Computed values

Cd3SSeTe (Cc) by PET-OMAD-S+D3(BJ) (machine-learned potential) -> V/N 27.8 A^3/atom